DFT results

formula, symmetry, method, elastic constant C13 [GPa], elastic constant C33 [GPa], elastic constant C44 [GPa], Poisson's ratio (Hill average), longitudinal speed of sound in a polycrystal [km/s], transverse speed of sound in a polycrystal [km/s]
titanium lead oxide TiPb2O6, #162, WC, 116.0, 179.1, 97.57, 0.301, 5.585, 2.978